Calculated properties

Calculations on a (11-20)-oriented film of BaTiF6 (approximately 7 Å thick, with H on the outermost F sites) with N12-SX yield a computed band-gap energy of 4.34 eV.
Calculations on Ir on the Ru site (Ir_Ru) in Na4RuH6 [R-3c] (1 out of 4) with BLYP (remark: doubtful: it includes the strain energy of another functional's geometry) yield a substitutional energy of 0.33 eV.
With PBEsol, we obtain for Ca2IrPdZn (100) [Imm2] (film thickness 8.3 Å) a surface energy per unit area of 1.19 J m⁻².
Calculations on Pt2Cu13 (010) [P-1] (film thickness 10.7 Å) with r²SCAN yield a work function φ of 4.64 eV.
With r²SCAN, we obtain for BaSr2Pd2 (110) [Cmc21] (film thickness 13.2 Å) a mean distance to the closest neighbouring atom of 2.970 angstrom, a slab thickness between the outermost nuclei of 12.72 angstrom and a shortest nearest-neighbor distance of 2.744 angstrom.
With SevenNet-0 (machine-learned potential), we obtain for WVO4 [Pmn21] (remark: doubtful: it relaxed to a cell whose proportions differ from the given one's by over 8%) a G_VRH of 52.29 GPa, an aggregate Young's modulus Y (VRH) of 140.4 GPa, a Poisson's ratio ν_H in the Hill approximation of 0.342, a longitudinal wave speed c_L in a polycrystal of 5.526 km/s, a polycrystalline transverse sound velocity of 2.708 km/s and an elastic-constant Debye temperature T_D of 400.0 K.
With r2SCAN+D3(BJ)-ATM, we obtain for N on the O site (N_O) (next to 1 Nb and 2 Ru) in RuNbO4 [P-421m] (1 out of 16) a DOS within ~0.4 eV of E_F of 0.307 states/eV per atom.
Calculations on a (100)-oriented film of Ru2Co3 (approximately 11 Å thick, {211} in cubic notation) with HISS yield a net spin moment of 1.83 μB/atom.
Calculations on TiNbGa6 [P4/mmm] with HSE06 yield a DOS within ~0.4 eV of E_F of 0.195 states/eV per atom.
With PBEsol, we obtain for AlIn2Ga3As2Sb4 [C222] (remark: doubtful: the cell and its end members may not have kept one structure) an E_mix (ref. In3Ga3As2Sb4 and Al3Ga3As2Sb4, both C222) of 8.877 meV/atom.
Calculations on Cl substituting for O in ilmenite NiTiO3 [R-3] (1 in 24) with r²SCAN (remark: not the ground state) yield a substitutional energy of 3.76 eV.
Calculations on the (100) surface of Rh2Pt [Pnma] (8.1 Å film) with HSE06 (remark: doubtful: it includes the strain energy of another functional's geometry) yield a surface energy per unit area of 2.37 J m⁻².
Calculations on a neutral P vacancy (site 3 of 3) in Ga8P6AsSb [Amm2] (32-atom cell, from the pure elements) with PBEsol yield an E_f of 3.30 eV.
Calculations on the (010) surface of Ti4CoAl3 [Cm] (4.5 Å film) with LDA (remark: doubtful) yield a work function φ of 3.33 eV.
Calculations on Sr2LaRh [R3m] with HSE03 yield a DOS within ~0.2 eV of E_F of 0.653 states/eV per atom and an average v_F of 2.862 10⁵ m/s.
Calculations on the (10-10) surface of Pd2NiAu [R-3m] (4.8 Å film) with HSE06 yield a net spin moment of 0.45 μB/atom.